* clean NiAl(110) surface, ordered monolayer of the alkyne C14H26 (R-C≡CH → RCC* + ½ H2, R = dodecyl), 3.46 × 10¹⁴ molecules/cm², 2 per cell: rev-vdW-DF2 (remark: this kind of calculation missed its lab check; such tilts were far too large) average angle between the molecular tails and the surface normal 54.5 degrees
* interstitial H near the interface of amorphous Al2O3 on amorphous Si3N4, 4.0 Å into the amorphous Si3N4 from interface 2, bonded to 1 N at charge +1, bonded to 1 N at charge -1: hybrid DFT (HSE06) (remark: one site in one model; one charge is only metastable; the H stays a proton, with its electrons on the stack's own atoms; this method missed its lab check; includes rebonding) offset ΔQ of the potential energy minima in the configuration coordinate diagram, +1/0 10.8 amu^½ Å
* bare anatase TiO2(101), F atom (bonded to Ti of the surface) of reacted ClF3 (split into ClF2 (on O) and F (on Ti)), coverage 0.86 per nm²: r2SCAN on r2SCAN+rVV10 geometries (remark: other products may be lower) ground-state partial charge on F from Bader analysis -0.63 e, net Bader charge of the core-ionized fluorine atom, core-hole charge included 0.02 e, extra electrons in the adsorbate's Bader volumes with the core hole relative to the ground state (overestimate of charge transfer) 0.29
* amorphous Ga-Zn oxide (Ga:Zn = 5:1), O atom (bonded to 2 Ga and 1 Zn at 1.82 to 2.02 Å), defect-free, quenched sample 5: HSE06 on r2SCAN geometries (remark: such values missed their lab check; a learned potential made the glass) ¹⁷O quadrupolar coupling constant C_Q 3.72 MHz